Computed values

Within HSE06, an O vacancy with added N near the interface of SiO2 on the polar faces of Al0.25Ga0.75N (interface 1, a-SiO2 on the metal face of Al0.25Ga0.75N(0001), 1.0 Å into the SiO2) (remark: one site in one model) is found to have a total spin magnetisation in charge state -1 of 0.00 Bohr magnetons, a shortest bond length of the N atom, to Si, charge state -1 of 1.659 Å and an intrinsic atomic orbital (IAO) partial charge of N in charge state -1 of -1.17 e.
the gas-phase ligand-exchange reaction MoBr4 + SiH2I2 → MoBr3I + SiH2BrI was studied in transition-state theory with Eckart tunneling on PBE0-D3(BJ)//ωB97X-D3(BJ) (remark: not checked against measurements), where its log10 of the bimolecular rate constant in cm³/(molecule·s) at 100 °C (high-pressure limit) equals -23.0, its log10 of the bimolecular rate constant in cm³/(molecule·s) at 200 °C (high-pressure limit) equals -21.3, its log10 of the bimolecular rate constant in cm³/(molecule·s) at 300 °C (high-pressure limit) equals -20.2 and its log10 of the bimolecular rate constant in cm³/(molecule·s) at 400 °C (high-pressure limit) equals -19.4.
Within rev-vdW-DF2, an ordered monolayer of the aminosilane C14H16F17NSi (O-H* + R-SiMe2(NMe2) → O-SiMe2R* + HNMe2, R = 1H,1H,2H,2H-perfluorodecyl) on hydroxylated wurtzite ZnO(0001), with 5.6 bridging OH per nm² (areal density 2.22 nm⁻², 2-molecule supercell) (remark: this kind of calculation missed its lab check; the polar slab has an unscreened field) is found to have a SAM thickness (uncoated surface's top atom to molecules' top atom, H atoms excluded) of 11.1 Å.
a single Pt atom adsorbed on W(110) at a biaxial strain of −3% was studied in transition-state theory on r2SCAN+rVV10 (remark: not checked against measurements), where its site-to-site jump frequency per path along the easiest direction at 25 °C equals 1.9 s⁻¹, its site-to-site jump frequency per path along the easiest direction at 100 °C equals 440 s⁻¹, its site-to-site jump frequency per path along the easiest direction at 250 °C equals 210000 s⁻¹ and its site-to-site jump frequency per path along the easiest direction at 400 °C equals 6.5e+06 s⁻¹.
rocksalt-structured GaN with 6.25% of its cation sites taken by Zn and 2.08% by W (no applied stress, one SQS realization with cell contents Ga44Zn3WN48) was studied in HSE06 on r2SCAN+rVV10 geometries (remark: the same calculation in r2SCAN+rVV10 missed its lab check), where its ΔE vs. wurtzite (B4) equals 880.5 meV per formula unit.
An As atom occupying an O lattice site in alpha-BeO (charge state 0, 1 unpaired electron, defect density 1e20 cm⁻³, isotropic average) was studied in PBEsol (partly with r2SCAN force constants) + T-matrix and Boltzmann transport (remark: the same calculation in r2SCAN missed its lab check; leaves out scattering by the defect's spin or reorientation; from a small supercell, whose images affect the defect strongly; rough, as an atom is too loosely held to be harmonic), where its LTC at 300 K with the defect modelled solely by its mass difference ΔM equals 188 W/mK and its κ_lat at 300 K with the defect modeled as a pure force-constant perturbation equals 123 W/mK.
Within HSE06, interstitial H near the interfaces of the HfO2/SiO2/Si(110) structure (0.1 Å into the Si from interface 1, the upper (110) face of Si against SiO2, bonded to 1 O at charge +1, bonded to 1 Si at charge -1) (remark: one site in one model) is found to have a total spin magnetisation in charge state -1 of 0.00 Bohr magnetons, a shortest bond length of the H atom, to Si, charge state -1 of 1.511 Å and an intrinsic atomic orbital (IAO) partial charge of H in charge state -1 of -0.19 e.
Within transition-state theory on RPBE, a lone Zr adatom at a square-microfaceted A step on Co(0001) (remark: the same calculation in r2SCAN+rVV10 missed its lab check on barriers) is found to have an on-terrace surface-diffusion hopping rate per path at 25 °C of 3.4e+09 s⁻¹, an on-terrace surface-diffusion hopping rate per path at 100 °C of 1.2e+10 s⁻¹ and an on-terrace surface-diffusion hopping rate per path at 250 °C of 5.2e+10 s⁻¹.